First-principles data

When orthorhombic Al2GeMn3 in Cmmm, #65 is calculated with r2SCAN, the magnetization M is 1.31 Bohr magnetons per atom.
We ran LDA on monoclinic BrMnS2Sb in C2/m, #12 (-3% (001) biaxial strain) and found that its magnetization M is 1.00 Bohr magnetons per atom.
We ran HSE06 on rhombohedral Mo3Se4 in R-3m, #166 (remark: not the ground state) and found that its magnetization M is 1.14 Bohr magnetons per atom.
We ran PBEsol on tetragonal AuIrNi6 in P4/mmm, #123 (at the lattice parameters of IrNi6Cu) and found that its magnetization M is 0.17 Bohr magnetons per atom.
When KCrF6 in R-3 (spins parallel) is calculated with HSE06, the magnetization M is 0.12 Bohr magnetons per atom.
We ran r2SCAN on rhombohedral FeRh4 in R-3m, #166 (pressurized to 8 GPa) and found that its magnetization M is 0.66 Bohr magnetons per atom.
We ran r2SCAN on orthorhombic Cu3GaTi2 in Cmmm, #65 and found that its magnetization M is 0.42 Bohr magnetons per atom.
We ran optB88-vdW on orthorhombic Fe3HfNiPt in Pmm2, #25 (pressurized to 2.5 GPa) and found that its magnetization M is 1.23 Bohr magnetons per atom.
When orthorhombic CoInNiSb in Pmma, #51 is calculated with PBEsol+SOC, the magnetization M is 0.16 Bohr magnetons per atom.
When orthorhombic MnSn6 in Cmcm, #63 (pressurized to 2 GPa) is calculated with PBEsol, the magnetization M is 0.42 Bohr magnetons per atom.
When FeAsO4 in C2 is calculated with mBEEF, the magnetization M is 0.00 Bohr magnetons per atom.
When rhombohedral AgCo in R-3m, #166 (alternating spin-up and spin-down (0001) planes) is calculated with PBEsol, the magnetization M is 0.00 Bohr magnetons per atom.